DFT results

SrCdHf2O6 in Pmn21 by the RPA on the volume (on r2SCAN's orbitals) -> RPA equilibrium volume 12.94 Å3/atom